crystal; system; functional; remark; binding energy of occupied level 27 (counted from the highest, with levels of like energy grouped) [eV]; binding energy of occupied level 28 (counted from the highest, with levels of like energy grouped) [eV]; binding energy of occupied level 29 (counted from the highest, with levels of like energy grouped) [eV]
gaseous Si(OMe)3(OCH2CF3); name: trimethoxy(2,2,2-trifluoroethoxy)silane; G0W0@ωB97X-D3(BJ)//ωB97X-D3(BJ); not checked against measurements; 32.5; 38.2; 40.9